Computed values

Formula	Symmetry	Case	Method	Total spin population on the Hf atoms [electrons]	Total spin population on the O atoms [electrons]	Total spin population on the Zr atoms [electrons]
monoclinic hafnium oxide	P21/c	O vacancy neighboring a Zr-for-Hf substitution (V_O–Zr_Hf), charge +1, spin 1/2, on the O site with 3 Hf at a mean 2.08 Å, about C1 symmetry	r2SCAN on HSE06 geometries	0.37	0.34	0.29